* ordered ZnSe₀.₅Te₀.₅ (R3m), ordered, space group R3m, 25% unlike pairs: HSE06 lattice parameter a 4.191 angstrom, cell length c 41.01 angstrom, D_calc 5.388 g/cm³, average nearest-neighbor distance 2.529 angstrom
* PbZrO3 (P21/m), +1.2% uniaxial strain along [010]: HSE06 lattice parameter a 5.635 angstrom, unit cell dimension b 3.522 angstrom, cell length c 7.126 angstrom, D_calc 8.193 g/cm³, average nearest-neighbor distance 2.111 angstrom, d_min(Pb–first shell) 2.230 angstrom; vs experimental value: unstrained PbZrO3 (Pbam): density = 8.3 g/cm³